{"compound": "MgCd3S2Te2", "space_group": "R3m", "system": "(11-20) surface, 6.5 Å film", "method": "DFT-PBEsol", "electron affinity [eV]": 3.90}
{"compound": "SnZrSe4(110) slab", "space_group": "Imma, No. 74", "system": "thickness t = 8.2 Å", "method": "DFT-PBE", "computed bandgap energy [eV]": 0.40}
{"compound": "Ni4Pd2Pt3Fe3", "space_group": "Pmm2, No. 25", "method": "DFT-PBEsol", "near-Fermi-level density of states (DOS, window half-width ≈ 0.4 eV) [states/eV per atom]": 0.948, "degree of spin polarisation around EF [%]": -51.50, "highest spin moment of any atom [μ_B]": 3.189}
{"compound": "γ′-Co3Ta(111) slab", "system": "thickness t = 10.4 Å", "method": "DFT-PBE", "remark": "doubtful: it includes the strain energy of another functional's geometry", "surface energy per unit area [J/m2]": 2.78}
{"compound": "AlScIn2O4", "space_group": "P-3m1, No. 164", "system": "neutral In-on-Sc antisite, 32-atom host supercell, chemical potentials taken from the elemental phases", "method": "DFT-PBE", "ΔEf [eV]": 5.44}
{"compound": "ordered Mo0.75W0.25Se2", "system": "atomically thin sheet", "method": "DFT (LDA)", "remark": "doubtful: it includes the strain energy of another functional's geometry", "mixing enthalpy ΔH_mix with respect to MoSe2 and WSe2 in the same 2D structure [meV/atom]": -1.205}
{"compound": "ordered Na0.5Li0.5Ta0.5Nb0.5O3", "space_group": "R3, No. 146", "system": "Ni incorporated on the Li sublattice, sublattice concentration 1/4", "method": "HSEsol", "computed widest band gap in the vicinity of the Fermi level [eV]": 4.211, "computed energy gap between occupied and unoccupied states [eV]": 0.000, "cell spin magnetic moment [μ_B]": 1, "highest spin moment of any atom [μ_B]": 1.597}
{"compound": "PdIr", "space_group": "P4/mmm, No. 123", "method": "DFT (LDA)", "c-axis resistivity–mean free path product [10⁻¹⁶ Ω m²]": 4.866}